- amorphous Ga2O3, O atom (bonded to 3 Ga; 3.18 Å from the defect) at interstitial H (charge -1; as H on metal; nearest metals Ga at 1.6 Å, Ga at 2.2 Å, Ga at 2.5 Å, Ga at 2.6 Å and Ga at 3.2 Å): r2SCAN (remark: such values missed their lab check; a learned potential made the glass; usually not the lowest form at this charge; includes a lasting rearrangement of the glass) quadrupole coupling C_Q of ¹⁷O 4.07 MHz, field-gradient asymmetry η 0.70
- amorphous InGaZnO4, O atom (bonded to 1 In and 2 Ga; 3.53 Å from the defect) at an O vacancy (charge 0; the missing O was bonded to 1 In and 2 Ga; nearest metals Ga at 1.6 Å, Ga at 1.8 Å, In at 2.3 Å, Zn at 2.9 Å and Zn at 3.0 Å): LAK on r2SCAN geometries (remark: such values missed their lab check; a learned potential made the glass) quadrupole coupling C_Q of ¹⁷O 5.38 MHz
- amorphous InGaZnO_x (In/Ga/Zn molar ratio 2/1/1), O atom (bonded to 3 In and 1 Zn at 1.96 to 2.32 Å), non-defective cell, melt-quench realization 6: HSE06 on r2SCAN geometries (remark: such values missed their lab check; a learned potential made the glass) quadrupole coupling C_Q of ¹⁷O 2.41 MHz
- amorphous InGaZnO_x (In/Ga/Zn molar ratio 3/1/1), O atom (bonded to 3 In and 1 Zn; 3.40 Å from the defect) at interstitial H (charge +1; as a hydroxyl; nearest metals In at 2.6 Å, In at 2.6 Å, In at 3.0 Å, Ga at 3.2 Å and In at 3.8 Å): HSE06 on r2SCAN geometries (remark: such values missed their lab check; a learned potential made the glass) quadrupole coupling C_Q of ¹⁷O 3.77 MHz
- amorphous In-Ga-Zn oxide (In:Ga:Zn = 1:1:4), O atom (bonded to 1 In and 3 Zn; 3.00 Å from the defect) at interstitial H (charge -1; as H on metal; nearest metals Zn at 1.7 Å, In at 1.8 Å, Zn at 2.6 Å, Ga at 3.2 Å and Zn at 3.2 Å): HSE06 on r2SCAN geometries (remark: such values missed their lab check; a learned potential made the glass; usually not the lowest form at this charge) quadrupole coupling C_Q of ¹⁷O 1.18 MHz
- a-InGaO (In:Ga = 2:1), O atom (bonded to 3 In and 1 Ga; 3.05 Å from the defect) at an O vacancy holding one H (charge +1; as H on metal; the missing O was bonded to 2 In and 1 Ga; nearest metals In at 1.9 Å, In at 2.1 Å, Ga at 2.6 Å, Ga at 3.1 Å and Ga at 3.3 Å): HSE06 on r2SCAN geometries (remark: such values missed their lab check; a learned potential made the glass) quadrupole coupling C_Q of ¹⁷O -2.40 MHz
- amorphous InGaZnO_x (In/Ga/Zn molar ratio 4/1/1), O atom (bonded to 3 In; 2.20 Å from the defect) at an O vacancy holding one H (charge +1; as H on metal; the missing O was bonded to 4 In; nearest metals In at 2.0 Å, In at 2.1 Å, In at 2.2 Å, In at 2.8 Å and In at 3.7 Å): HSE06 on r2SCAN geometries (remark: such values missed their lab check; a learned potential made the glass) quadrupole coupling C_Q of ¹⁷O 5.60 MHz
- amorphous In-Ga-Zn oxide (In:Ga:Zn = 1:1:2), O atom (bonded to 1 In, 1 Ga and 2 Zn at 1.91 to 2.15 Å) (the lower in coupling of 2 such), defect-free, quenched sample 4: HSE06 on r2SCAN geometries (remark: such values missed their lab check; a learned potential made the glass) quadrupole coupling C_Q of ¹⁷O -3.18 MHz